Calculated properties

fcc Rh Σ3(112)[1-10] symmetric tilt GB with Mn solute, substituting for Rh, 5.65 solute atoms per nm² by PBEsol + Landauer transport (remark: the same calculation in r2SCAN missed its lab check on pure metals' clean boundaries; the solute hardly binds there; the solute's site lies off the boundary plane; what a magnetic solute adds depends strongly on the functional; may not be converged) => change in specific resistance relative to the clean grain boundary 0.157 fΩ m², resistance-area product 0.543 fΩ m², R̄ 55.5 %, areal Landauer conductance 1.023 ×10¹⁵ S/m²
surface-hydroxylated bixbyite-structured In<sub>2</sub>O<sub>3</sub>(111) bearing 3.4 bridge-bonded OH per nm², surface In atom (bonded to 5 O; 1.4 Å below the adsorbate-free surface's top heavy atom) beside reacted HCl (split into Cl (on In) and H (on O)), coverage 0.56 per nm² by HSE06 ΔSCF on r2SCAN+rVV10 geometries (remark: its lab check passed, but had no case like this; its calibration, in a metal, may not carry over; other products may be lower) => In 3d5/2 BE (vs. E<sub>vac</sub> of the adsorbate-free surface, one-point calibration to experiment) 448.61 eV
acetylacetone (enol) adsorbed on hydroxylated tetragonal SrTiO3(001), SrO-ended, with 3.3 OH that bridge two Sr and 3.3 lattice OH per nm², coverage 0.83 per nm², intact by r2SCAN+rVV10 (remark: the real surface's reconstruction is left out; the surface is metastable, as it has a lower form; at best metastable, as a reacted form is lower in r2SCAN+rVV10; a bond of the surface opens) => shortest O_ads–Sr_surf bond distance 2.44 Å, shortest C_ads–O_surf bond distance 1.41 Å, largest adsorption-induced change in C-O bond length 0.142 Å, maximum adsorption-induced C–C bond length change 0.133 Å, largest adsorption-induced change in O-H bond length -0.033 Å
amorphous SiO<sub>2</sub> with 4.1 OH groups/nm², Nb atom (in Cl3Nb; bonded to 3 Cl, and to 2 O of the surface) of the adsorbed product of the step O-H* + O-NbCl4* → (O)2NbCl3* + HCl (earlier: NbCl5 binds at O-H and loses Cl as HCl), coverage 0.69 per nm² by PBEsol ΔSCF on r2SCAN+rVV10 geometries (remark: not checked against measurements; one small patch, and a learned potential made the glass; the surface is metastable, as it has a lower form; the product may have lower forms; less sure, as electrons probably drifted into a level that the hole pulls down; less sure for a transition metal in a compound) => Nb 3d5/2 XPS peak shift in binding energy, referenced to Nb with 5 bonded Cl neighbours in NbCl<sub>5</sub> vapour -0.61 eV
wurtzite ZnO(10-10) hydroxylated to 3.0 terminal and 3.0 bridging OH plus 3.0 adsorbed H<sub>2</sub>O per nm², Si atom (in Cl5Si2; bonded to 2 Cl and Si, and to O of the surface) of the adsorbed product of the step O-H* + Si2Cl6 → O-Si(SiCl3)Cl2* + HCl (SiCl3 = trichlorosilyl), coverage 0.75 per nm² by PBEsol ΔSCF on r2SCAN+rVV10 geometries (remark: not checked against measurements; the product may have lower forms) => Si 2p3/2 binding energy minus that of Si bonded to 3 Cl and Si in gaseous Si<sub>2</sub>Cl<sub>6</sub> -2.22 eV
F/Ru(10-10) with 6.5 F atoms nm⁻² adsorbed on the originally clean surface, reaction HF(g) → F(surface) + 1/2 H2(g), 0.92 nm² cell by rev-vdW-DF2//r2SCAN+rVV10 (remark: r2SCAN+rVV10 missed its lab check; its electronic state is in doubt; r2SCAN+rVV10's magnetism here may be an artefact) => mean differential reaction energy over the range from zero to this coverage -0.52 eV
amorphous oxide with a metal composition of In:Ga:Zn = 1:2:1, O atom (bonded to 3 Ga; 3.85 Å from the defect) at interstitial H (charge +1; as a hydroxyl; nearest metals Ga at 2.5 Å, Ga at 2.5 Å, Zn at 2.9 Å, In at 3.0 Å and In at 3.9 Å) by r²SCAN (remark: not checked against measurements; a learned potential made the glass; without the cell's charged background, about 0.2 eV higher per unit of positive charge; with the core hole its sign may differ) => initial-state O 1s binding energy relative to the average for oxygen in the defect-free film 0.81 eV, initial-state chemical shift of the O 1s XPS binding energy from the same atom's defect-free value 0.15 eV
layered hexagonal GaN with its layers held flat and As on 4.17% of the anion sites, stress-free, Ga48N46As2 cell by r2SCAN+rVV10 => average QTAIM atomic charge of Ga 1.66 e, average QTAIM atomic charge of N -1.69 e, average QTAIM atomic charge of As -1.04 e
HZO (HfZrO<sub>4</sub>) (Pc), nearest-neighbor La<sub>Zr</sub>–C<sub>O</sub> pair, polar orthorhombic phase, Hf and Zr in alternate (001) planes, charge 0, at a 3-fold site of O, C1 symmetry by HSE06 at r2SCAN's lattice => bond length r(C–O) in the defect centre 1.427 Å
single Nb atom on freestanding monolayer 1H-MoSe<sub>2</sub> with one Mo and its six coordinating Se atoms removed by HSE06+rVV10 on r2SCAN+rVV10 geometries (remark: not checked against measurements; the empty opening is metastable; leaving the opening costs more) => ΔE‡ for passage through the sheet, relative to the landing site 0.75 eV
OH-terminated m-HfO<sub>2</sub>(-111) (terminal OH: 2.3 nm⁻², bridging OH: 2.3 nm⁻²), surface Hf atom (bonded to 6 O, and to O of the adsorbate; 1.6 Å below the adsorbate-free surface's top heavy atom) beside the adsorbed product of the step Ru(dmbd)(CO)3 → Ru(dmbd)(CO)2* + CO (dmbd = 2,3-dimethylbutadiene), coverage 0.76 per nm² by r2SCAN on r2SCAN+rVV10 geometries (remark: the product may have lower forms) => Bader charge on Hf in the ground state 2.68 e, q<sub>Bader</sub>(Hf) with the core hole (hole charge included) 2.81 e
gaseous Nb(iPr)F4, name: tetrafluoro(isopropyl)niobium by ωB97X-D3(BJ) => largest F–Nb–F bond angle 172 deg